Calculations on the etch step (*Ge)2(*SiH)SiF + HF(g) → (*Ge)2SiF2 + *SiH2 (HF breaking the Si-Si dimer bond; Ge in place of two of the site's Si neighbours) on dimer-reconstructed Si(100)-(2×1) surface with each dimer atom capped by one H (1.18 nm² cell) with ωB97M-V//r2SCAN+rVV10 with a CCSD(T) cluster correction (remark: not checked against measurements) yield an E_ads of the reactant prior to reaction (more negative = stronger binding) of -0.34 eV and a ΔE from the separated reactants to the product of -1.57 eV.
With ωB97M-V//r2SCAN+rVV10 with a CCSD(T) cluster correction, we obtain for the etch step (*O)2SiF2 + H2O(g) → (*O)SiF2(OH) + *OH (H2O breaking the Si-O back bond) on hydroxylated α-quartz SiO2(0001) with 9.7 geminal silanols per nm² (1.44 nm² cell) (remark: not checked against measurements) an E_ads of the reactant prior to reaction (more negative = stronger binding) of -0.69 eV and a ΔE from the separated reactants to the product of -0.23 eV.
Calculations on the etch step (*Ge)(*GeH)(*Si)SiH + HF(g) → (*GeH)(*Si)SiHF + *GeH (HF breaking the Si-Ge back bond) on Si0.5Ge0.5(100)(2×1) with two H per dimer (one on each atom) (at the Si that starts bonded to H at 1.49, Si at 2.36, Ge at 2.40 and Ge at 2.45 Å, whose 2.40 Å bond breaks, 1.22 nm² cell) with r2SCAN+rVV10 (remark: not checked against measurements; one random arrangement of the alloy) yield an E_ads = E(surface + reactant) − E(surface) − E(reactant) of -0.23 eV and a reaction energy ΔE_r (product relative to isolated reactants) of -0.37 eV.